| Compound | System | Functional | Remark | EB(Zn 2p) − ⟨EB(Zn 2p, defect-free film)⟩ [eV] |
|---|---|---|---|---|
| amorphous ternary oxide containing gallium and zinc in a mole ratio of 1 to 2 | Zn atom (neighbours O at 1.89, 1.90 and 1.95 Å; nearest metal Zn at 2.83 Å; 2.84 Å from the defect) at an O vacancy (charge +2; the missing O was bonded to 4 Zn; nearest metals Zn at 2.2 Å, Zn at 2.6 Å, Zn at 2.8 Å, Ga at 3.1 Å and Zn at 3.3 Å) | r2SCAN ΔSCF | not checked against measurements; a learned potential made the glass; includes a lasting rearrangement of the glass; without the cell's charged background, about 0.2 eV higher per unit of positive charge | 0.27 |
| amorphous Ga-Zn oxide (Ga:Zn = 1:5) | Zn atom (neighbours O at 1.94, 1.97, 2.01 and 2.03 Å; nearest metal Zn at 2.81 Å), defect-free, quenched sample 5 | HSE06 ΔSCF on r2SCAN geometries | not checked against measurements; a learned potential made the glass | 0.14 |
| amorphous ternary oxide containing indium and zinc in a mole ratio of 1 to 5 | Zn atom (with a share of the trapped electrons; neighbours O at 1.90 and 2.11 Å; H at 1.60 Å; nearest metal Zn at 2.88 Å; 1.6 Å from the defect) at an O vacancy with one H 2.3 Å away (charge -1; as H on metal; the missing O was bonded to 1 In and 4 Zn; the metals nearest to the vacant site are Zn at 1.5 Å, Zn at 1.7 Å, Zn at 2.0 Å, Zn at 2.4 Å and In at 2.4 Å) | HSE06 ΔSCF on r2SCAN geometries | not checked against measurements; a learned potential made the glass; it may ionize in a larger cell; metals trap two of the electrons, and in HSE06 such forms are almost never as stable as charge +1; without the cell's charged background, about 0.2 eV higher per unit of positive charge | 0.75 |